Computed values

LiC [Immm], +1% biaxial strain in the (001) plane by PBE -> longest C–X distance (X = first-shell neighbor) 1.259 Å, out-of-plane strain normal to (001) -0.311 %
CrPtAs [P6̄2m] by PBE -> magnetization M 1.06 μB per atom
ordered Sc₀.₇₅In₀.₂₅N [Pm3̄m], -0.8% biaxial strain in the (001) plane by LDA (VWN) -> theoretical smallest valence-to-conduction band gap at the same k-point 0.614 eV
Cs₃LuH₃Br₃ [R3m], at 1 GPa by PBE -> theoretical smallest valence-to-conduction band gap at the same k-point 3.885 eV
ordered Si₀.₅Ge₀.₅ [P6̄m2], +2% uniaxial strain along [11-20] by PBEsol -> softest optical mode frequency at q = 0 (negative if unstable) 63.99 cm-1
RbBiS2 [R-3m] by SCAN (remark: doubtful) -> directionally averaged hole effective mass (harmonic mean) 0.897 m0
In5Al2P4As3 [R3m] by AM05 (remark: doubtful: it includes the strain energy of another functional's geometry) -> formation energy per atom -0.25 eV atom⁻¹
thortveitite-type YDS, -0.75% biaxial strain in the (100) plane by GLLB-SC -> theoretical smallest valence-to-conduction band gap at the same k-point 8.893 eV